Computed values

At the r2SCAN level, Ca6Mg5Al in Immm shows a shear modulus of elasticity of 17.6 GPa, an E-modulus of 43.7 GPa, a Poisson's ratio ν of 0.24, a density of 1.78 g/cm^3, a bulk modulus B of 28.4 GPa and a universal anisotropy index A^U of 3.2.

According to r²SCAN shifted to the HSE06 gap, MgBiS2Cl in C2/m has a long-wavelength limit of the optical refractive index n_∞ of 2.53, a high-frequency dielectric constant of 6.41, a real refractive index (589 nm) of 2.71, a birefringence in the long-wavelength limit of 0.254, an optical anisotropy Δn (589 nm) of 0.337 and an Abbe number of 11.